DFT results

When AlZn2Au4 [I4/mmm] (+2.4% biaxial strain in the (001) plane) is calculated with AM05 (remark: doubtful: it relaxed to a cell whose proportions differ from the given one's by over 8%), the average volume per atom is 16.7 Å3/atom.